With PBEsol, we obtain for tetragonal LaScAl2O6 (space group P4/nbm) a density of 5.471 g/cm^3, an average nearest-neighbor distance of 1.951 Å, a cell length a of 5.225 Å, a lattice parameter c of 7.422 Å and an average distance from the Sc site to its 12 nearest neighbors of 2.575 Å.

Calculations on trigonal MgZnO2 (space group P3m1) with LDA yield a density of 4.453 g/cm^3, an average nearest-neighbor distance of 1.943 Å, a cell length a of 3.220 Å, a lattice parameter c of 5.052 Å and a shortest distance between zinc and a neighbouring atom of 1.945 Å.